Computed values

According to DFT (PBEsol), triclinic ordered YTa0.5Nb0.5O4 (space group P-1) (superlattice with 2/2 periodicity) has an average distance from Nb to its 6 nearest neighbors of 2.022 Å.